HSE06 hybrid DFT gives monoclinic Hf0.75Zr0.25O2, space group P21/c, doped with scandium (6.25% of cation sites) and containing 1.56% compensating oxygen vacancies (stress-free, Hf23Zr7Sc2O63 SQS supercell, one configuration) a ⟨ε^S⟩, static relative permittivity of 17.3, a smallest principal component of the clamped static dielectric tensor of 14.8, a second-largest principal static permittivity at constant strain of 17.8 and a largest eigenvalue of the static dielectric tensor at fixed strain of 19.2.
DFT (PBEsol) gives monoclinic HfO2, space group P21/c, doped with gadolinium (12.5% of cation sites) and containing 3.12% compensating oxygen vacancies (εxx = εyy = 0% referred to the polar phase's (001) plane, this phase's own lowest-energy orientation, one SQS realization, Hf28Gd4O62) (remark: not checked against measurements) a ⟨ε^S⟩, static relative permittivity of 18.2, a zero-frequency out-of-plane permittivity, strain-clamped, with the long axis along the film normal and an in-plane twofold axis of 15.8, a direction-averaged optical permittivity of 4.86, a smallest principal component of the clamped static dielectric tensor of 15.6, a second-largest principal static permittivity at constant strain of 19.1 and a largest eigenvalue of the static dielectric tensor at fixed strain of 19.8.
DFT-LDA gives perovskite SrTiO3 with 1 Zr for Ti in 4 formula units ((110) film at +2% biaxial strain, space group P1, pseudocubic axes a ≤ b, single domain at 0 K and fixed strain) (remark: the same calculation in r2SCAN+rVV10 missed its lab check; for one orientation of the dopants; the cell is polar, so this may be a frozen ferroelectric's response; omits the quantum motion that keeps real SrTiO3 non-polar) an average static permittivity ⟨εs⟩ of 92.8, a static εr perpendicular to the film surface of 116, a static dielectric tensor component εaa of 136, a total (electronic + ionic) dielectric constant along b of 91.4 and a static relative permittivity along the c axis of 50.6.
DFT (PBEsol) predicts that monoclinic (P21/c) ZrO2 with Sc on 3.12% of the cation sites and Ta on 3.12% of the cation sites (stress-free, one quasi-random Zr30ScTaO64 cell) has a ⟨ε^S⟩, static relative permittivity of 20.8, a smallest principal component of the clamped static dielectric tensor of 16.9, a second-largest principal static permittivity at constant strain of 21.7 and a largest eigenvalue of the static dielectric tensor at fixed strain of 23.7.
DFT-LDA gives polar orthorhombic (Pca21) ZrO2 with Y on 6.25% of the cation sites and compensating vacancies on 1.56% of the O sites ((001) film at 0% biaxial strain, one quasi-random Zr30Y2O63 cell) (remark: not checked against measurements) a ⟨ε^S⟩, static relative permittivity of 25.0, a low-frequency dielectric constant along the growth direction at constant strain of 27.6, a direction-averaged optical permittivity of 5.40, an εaa(0) at fixed strain, a being the long axis of 21.0, an εb at fixed strain (static) of 26.3 and an εcc(0) at fixed strain, c being the polar axis of 27.6.
r2SCAN+rVV10 with PBEsol's Born charges and ε∞ gives perovskite SrTiO3 ((111) film clamped to the lattice of LaNiO3, space group C2/m, pseudocubic axes a ≤ b ≤ c, single domain at 0 K and fixed strain) (remark: this method missed its lab check; functionals disagree over twofold along one direction; omits the quantum motion that keeps real SrTiO3 non-polar) an average static permittivity ⟨εs⟩ of 248, a static εr perpendicular to the film surface of 388, a static dielectric tensor component εaa of 245, a total (electronic + ionic) dielectric constant along b of 249 and a static relative permittivity along the c axis of 249.
DFT-LDA gives monoclinic HfO2, space group P21/c, doped with lanthanum (6.25% of cation sites) and containing 1.56% compensating oxygen vacancies (εxx = εyy = +2% referred to the polar phase's (111) plane, this phase's own lowest-energy orientation, one SQS realization, Hf30La2O63) (remark: not checked against measurements) a ⟨ε^S⟩, static relative permittivity of 19.1, an out-of-plane static dielectric constant (constant strain, long axis ~55° and twofold axis ~55° from the film normal, normal inside the obtuse angle) of 19.6, a direction-averaged optical permittivity of 5.12, a smallest principal component of the clamped static dielectric tensor of 16.3, a second-largest principal static permittivity at constant strain of 19.9 and a largest eigenvalue of the static dielectric tensor at fixed strain of 21.1.
DFT-LDA gives SrHfO3 perovskite (single-domain Pnma film, (001) epitaxy, isotropic in-plane strain +3%, pseudocubic b ≥ a, lattice vectors held fixed, 0 K) (remark: not checked against measurements) an average static permittivity ⟨εs⟩ of 42.3, a static εr perpendicular to the film surface of 25.5, a static dielectric tensor component εaa of 50.7, a total (electronic + ionic) dielectric constant along b of 50.7 and a static relative permittivity along the c axis of 25.5.
HSE06 hybrid DFT gives the tetragonal P42/nmc phase of HfO2 in which zirconium replaces 25% of the cations and fills consecutive cation planes normal to the polar phase's a axis one at a time (no applied stress or strain, modeled with a Hf24Zr8O64 cell) (remark: the same calculation in r2SCAN+rVV10 missed its lab check; functionals disagree widely) a ⟨ε^S⟩, static relative permittivity of 74.5, a smallest principal component of the clamped static dielectric tensor of 17.4, a second-largest principal static permittivity at constant strain of 103.1 and a largest eigenvalue of the static dielectric tensor at fixed strain of 103.1.
r2SCAN meta-GGA gives Gd-doped polar orthorhombic HfO2 (Pca2₁) with Gd on 6.25% of cation sites and charge-compensating vacancies on 1.56% of O sites ((111) film, εxx = εyy = -2%, single SQS cell (Hf30Gd2O63)) (remark: not checked against measurements) a ⟨ε^S⟩, static relative permittivity of 20.9, a low-frequency dielectric constant along the growth direction at constant strain of 22.2, a direction-averaged optical permittivity of 4.67, an εaa(0) at fixed strain, a being the long axis of 18.5, an εb at fixed strain (static) of 22.1 and an εcc(0) at fixed strain, c being the polar axis of 22.1.
DFT-LDA gives (Al, Ta)-codoped t-Hf0.5Zr0.5O2 (P42/nmc) with dopants on 3.12% and 3.12% of cation sites, respectively (stress-free, Hf15Zr15AlTaO64 SQS supercell, one configuration) (remark: the same calculation in r2SCAN+rVV10 missed its lab check; the cell is held, and may deform if free; functionals disagree widely) a ⟨ε^S⟩, static relative permittivity of 55.2, a smallest principal component of the clamped static dielectric tensor of 19.6, a second-largest principal static permittivity at constant strain of 65.9 and a largest eigenvalue of the static dielectric tensor at fixed strain of 80.2.
DFT (PBEsol) gives anatase TiO2 with 2 Te for Ti in 8 formula units (one quasi-random cell, stress-free, space group P-1, the ideal anatase cell's axes a ≤ b, single domain at 0 K and fixed strain) (remark: the same calculation in r2SCAN+rVV10 missed its lab check) an average static permittivity ⟨εs⟩ of 41.5, a static dielectric tensor component εaa of 27.4, a total (electronic + ionic) dielectric constant along b of 47.7 and a static relative permittivity along the c axis of 49.5.